Simulation summary

* substrate-free HfO2 film 8 cation layers thick, cut parallel to the (112) plane of the tetragonal P42/nmc crystal, reference cell for hkl: 3.6 × 3.6 × 5.2 Å, O → NH substitutions per face: 1 per 36 Å²: one-shot HSE06 on r2SCAN+rVV10 orbitals and geometries (remark: not checked against measurements; it may have no barrier to the lower form; sensitive to the arrangement of H; only metastable; the k-mesh can miss a band edge) electron affinity E_vac − E_C (avg. of both sides) 1.18 eV, calculated electronic band gap (counting any surface states) 5.40 eV